Simulation summary

- MoCoPt2 in P4/mmm: AM05+SOC net magnetic moment 0.28 μB per atom
- Zr2N2O in I4/mmm, biaxial ε_∥ = +2%, (100) plane: SCAN+rVV10 (remark: doubtful) mean electron effective mass 0.39 electron masses
- CdZn7O8 in P3m1: vdW-DF-cx theoretical band gap 0.67 eV
- Co2PtCu in Pmmm: DFT-LDA elastic Debye temperature 420.7 K
- ZnAlInS2Te2 in C2: GGA-PBEsol volume 26.7 Å³ per atom
- In4P2BiSb in Pmm2, ε_[100] = -1.5%, uniaxial: PBEsol+D3(BJ) volume 29.8 Å³ per atom
- Ag5PdAl in P1, 8 GPa: r²SCAN volume 15.6 Å³ per atom
- ScSF in Pmmn: HSE06+D3 volume 18.8 Å³ per atom
- HfZr2Ag in P4/mmm, biaxial ε_∥ = -1%, (110) plane: r²SCAN lattice constant a 3.188 Å, lattice constant c 8.335 Å, density 9.190 g/cm³, mean distance to the nearest neighbour 3.028 Å, shortest distance from Ag to its first shell of neighbours 3.003 Å, longest distance from Ag to its first shell of neighbours 3.188 Å
- Al2PAs in Pmn21, ε_[010] = -2.4%, uniaxial: PBEsol+D3(BJ) hole mass (harmonic mean over directions) 0.374 m_e
- LaAuO2 in Pnnm, biaxial ε_∥ = +1.5%, (010) plane: MN12-SX theoretical band gap 3.55 eV
- SrGeOSe2 in P212121: r²SCAN hole mass (harmonic mean over directions) 0.793 m_e
- RaBi2O6 in P-31m: GGA-PBEsol mean electron effective mass 0.38 electron masses
- Hf3InO in Cmcm: MACE-MPA-0 (machine-learned potential) shear modulus (Hill average) 58.67 GPa, Young's modulus (Hill average) 154.1 GPa, Poisson's ratio (Hill average) 0.313, longitudinal speed of sound in a polycrystal 4.138 km/s, transverse speed of sound in a polycrystal 2.160 km/s, elastic Debye temperature 276.6 K
- MgCd2SSe2 in Imm2: vdW-DF2 formation energy -1.03 eV per atom
- YbScRh2Te2 in P-4m2, biaxial ε_∥ = +0.5%, (001) plane: r²SCAN energy relative to the unstrained cell 0.547 meV/atom, mean in-plane stress, positive in tension 0.905 GPa
- PdHF6 in C2/m, -0.75% biaxial strain in the (001) plane: SG4 (remark: doubtful: the average over energy may be far from the value at the Fermi level itself, and can even change the other way) density of states within about 0.2 eV of the Fermi level 0.743 states/eV per atom
- RaMnTeO6 in P312, 6 GPa: r²SCAN largest spin moment on one atom 2.793 μB
- CaHgGe in Pnma: MS1 reflectance at 589 nm 60.00 %, refractive index at 193 nm 1.026, extinction coefficient at 193 nm 1.731
- Rb4KNaBi2 in P-6m2: optB86b-vdW theoretical band gap 0.00 eV
- CsNa2Bi in R-3m: HSEsol theoretical smallest direct gap 0.414 eV, hole mass (harmonic mean over directions) 0.153 m_e
- Mg6RuS6O2 in I4/mmm: GGA-PBEsol formation energy -1.32 eV per atom
- PdNi6Sn4 in P3m1: r2SCAN-L density of states within about 0.4 eV of the Fermi level 0.588 states/eV per atom
- CaLa3Se4 in Cmmm: GGA-PBEsol volume 26.8 Å³ per atom